Calculated properties

* ordered Sn0.5Si0.5C [P63mc], ε_[0001] = -0.5%, uniaxial: B3LYP calculated bandgap energy 2.55 eV
* ordered Mg0.5Cd0.5Te [P4/mmm], ε_[001] = -1%, uniaxial: r²SCAN mean density of states in a window of roughly ±0.2 eV centred on EF 0.163 states/eV per atom, average vF 4.072 10⁵ m/s, elastic strain energy 0.628 meV/atom, uniaxial stress (tension positive) -0.788 GPa
* Ba2MnNiO6 [P4/mmm], ε_[110] = +0.5%, uniaxial: PET-OMat-S (machine-learned potential) cell volume per atom 13.2 Å³/atom
* MnVC2 [P-6m2], ε_[0001] = -1%, uniaxial: LDA cell volume per atom 8.0 Å³/atom